Calculated properties

Crystal  System  Functional  Remark  Result
OH-terminated α-cristobalite SiO2(101) with 4.9 single Si-OH groups per nm²  band of the Si-O stretch of OH bonded to Hf and Si (one mode per cell) at the reacting site before the step O-HfBr3* + H → O-HfBr2* + HBr (earlier: HfBr4 binds at O-H and loses Br as HBr), 1.6 nm² cell  rev-vdW-DF2  such values missed their lab check in r2SCAN+rVV10; less sure, as it couples to atoms that were held  harmonic wavenumber 795 cm-1
aluminium nitride (AlN)  Ir atom occupying an Al lattice site, charge 0, spin 1, about C3v symmetry, nucleus: Al with 4 N at 1.88 to 1.91 Å, 2.96 Å from the atom with the most spin, mean of 3 alike  DFT-HSE06  -  quadrupole coupling eQVzz/h of ²⁷Al -2.45 MHz; field-gradient asymmetry η 0.03; net spin on the atom (in its Voronoi cell) 0.002 electrons; net d spin on the atom (in its PAW sphere) 0.001 electrons
H-terminated 4H-SiC(0001) with one H bonded to every topmost Si  recoil ejection of C from the surface, kick along the outward normal to the C atom, which has 4 C-Si bonds to the surface and lies 2.10 Å below the highest atom, 0.98 nm² cell at 0 K  DFT-r2SCAN  -  mean length of its C-Si bonds to the surface (before the kick) 1.88 Å
H interstitial in an amorphous In-Si mixed oxide (In:Si = 14:1 by moles of metal)  152-atom sample no. 5, Fermi level at the conduction band minimum, against ½H2  HISS  a learned potential made the glass; not checked against measurements; includes a lasting rearrangement of the glass  formation energy at the most stable site (charge -1, as a hydroxyl beside two trapped electrons) 0.16 eV